Computed values

crystal; space group; case; functional; net spin moment of the cell [μB]; largest spin moment on one atom [μB]
α-TiCl₃; No. 148; cadmium-for-titanium substitution, x_Cd = 25%; HSE03; 2; 0.822